RPBE ΔSCF on r2SCAN+rVV10 geometries predicts that a surface Ti atom (bonded to 5 Si, and to Cl of the adsorbate; 0.1 Å above the adsorbate-free surface's top heavy atom) beside adsorbed atomic Cl on bare TiSi₂ (001) substrate (C54 phase) (θ = 0.64 nm⁻²) (remark: its lab check passed, but had no case like this; the thin slab distorts; the surface is metastable, as it has a lower form; includes a rearrangement of the slab; a bond of the surface opens) has a XPS chemical shift of Ti 2p3/2 from the substrate component of 0.72 eV.

r2SCAN ΔSCF on r2SCAN+rVV10 geometries gives a surface Ti atom (bonded to 5 N, and to F of the adsorbate; 0.1 Å below the adsorbate-free surface's top heavy atom; one of 4 alike) beside intact adsorbed SiF4 on pristine TiN (100) facet (θ = 0.86 nm⁻²) (remark: its lab check passed, but had no case like this) a XPS chemical shift of Ti 2p3/2 from the substrate component of 0.07 eV, an initial-state contribution to the substrate-referenced titanium 2p3/2 binding-energy shift of 0.17 eV and a final-state (screening) contribution to the Ti 2p3/2 binding energy shift from the substrate line of -0.10 eV.